{"compound": "barium platinum silicide BaPt4Si4", "space_group": "I4/m, no. 87", "method": "DFT-r2SCAN", "calculated band gap [eV]": 0.0}
{"compound": "vanadium tungsten silicide V12WSi3", "space_group": "Pmmm, no. 47", "method": "DFT-r2SCAN", "colour CIELAB (L*)": 82, "colour CIELAB (a*)": 1, "colour CIELAB (b*)": 1, "colour CIELAB (C*)": 2}
{"compound": "Y5GaTe5", "space_group": "C2/m", "method": "r2SCAN+rVV10", "formation energy [eV per atom]": -1.5}
{"compound": "Nb6NiC4", "space_group": "Cmcm", "method": "DFT-r2SCAN", "volume [Å³ per atom]": 13}